First-principles data

crystal, space group, system, functional, result
TbNiBC, #129, "Pd_Ni, 1 in 8", GGA-PBEsol, a-axis length 3.526 Å; unit-cell edge length c 7.522 Å; mean dopant-site bond length (CN = 4) 2.173 Å; volumetric strain based on volume per atom 1.660 %
Pt2Al3, #164, "Pb_Pt, 1 in 18", r²SCAN, a-axis length 4.256 Å; unit-cell edge length c 5.193 Å; mean dopant-site bond length (CN = 11) 2.908 Å; volumetric strain based on volume per atom 2.203 %
Mg2SiO4, Cmc21, "Bi substituting for Mg (4-fold site), 1 in 20", HSE, a-axis length 2.843 Å; lattice constant b 9.514 Å; unit-cell edge length c 9.347 Å; mean dopant-site bond length (CN = 4) 2.356 Å; volumetric strain based on volume per atom 4.482 %
MnNi3S4, P-43m, "N substituting for S, 1 in 16", r²SCAN, a-axis length 5.075 Å; mean dopant-site bond length (CN = 4) 1.858 Å; volumetric strain based on volume per atom -1.917 %
InGa3PAs3, #1, "Si_As (next to 2 Ga and 2 In), 1 in 12", r²SCAN, a-axis length 4.011 Å; lattice constant b 7.012 Å; unit-cell edge length c 7.033 Å; mean dopant-site bond length (CN = 4) 2.451 Å; volumetric strain based on volume per atom -0.255 %
ThRuSi3, #107, "Al_Si (4-fold site), 1 in 15", r²SCAN, a-axis length 4.224 Å; unit-cell edge length c 9.984 Å; mean dopant-site bond length (CN = 4) 2.549 Å; volumetric strain based on volume per atom 0.626 %
ScIrAu2, #123, "Hf_Sc, 1 in 8", r²SCAN, a-axis length 3.994 Å; unit-cell edge length c 4.179 Å; mean dopant-site bond length (CN = 12) 2.865 Å; volumetric strain based on volume per atom 0.403 %
PdTl2Br2Cl4, #139, -, r²SCAN, a-axis length 7.055 Å; unit-cell edge length c 9.965 Å; volumetric mass density 5.469 g/cm3; mean nearest-neighbor separation 2.628 Å; shortest interatomic distance 2.328 Å
Sc3Ni7P4, #12, "Cu_Ni (site 2 of 4), 1 in 14", r²SCAN, a-axis length 13.91 Å; lattice constant b 3.661 Å; unit-cell edge length c 8.558 Å; mean dopant-site bond length (CN = 3) 2.352 Å; volumetric strain based on volume per atom 0.525 %
Ir4Rh, #12, "Ag_Rh, 1 in 6", r²SCAN, a-axis length 8.594 Å; lattice constant b 3.842 Å; unit-cell edge length c 6.078 Å; mean dopant-site bond length (CN = 12) 2.755 Å; volumetric strain based on volume per atom 0.672 %
Ga7P3As2Sb2, #8, -, r²SCAN, a-axis length 6.991 Å; lattice constant b 4.039 Å; unit-cell edge length c 23.24 Å
lead tetroxide (Pb3O4), #55, "Ga_Pb (site 2 of 2), 1 in 12", r²SCAN, a-axis length 7.091 Å; lattice constant b 9.900 Å; unit-cell edge length c 3.479 Å; mean dopant-site bond length (CN = 6) 2.320 Å; volumetric strain based on volume per atom 2.281 %